V3Ir2Pt (Imma) by r²SCAN → electric field gradient Vzz at Pt 6.22 ×10²¹ V/m², Pt quadrupolar asymmetry parameter ηQ 0.03
Zr4CS (C2/m) by r²SCAN → magnetic moment 0.00 Bohr magnetons per atom
P43212 ZnP2(001) on F-43m BN(100) by r2SCAN+rVV10 → shortest interatomic distance across the interface 1.99 Å
Ba5P2O2 (Ima2) by HSE06 + SOC → undoped Seebeck coefficient at 900 K -736 μV/K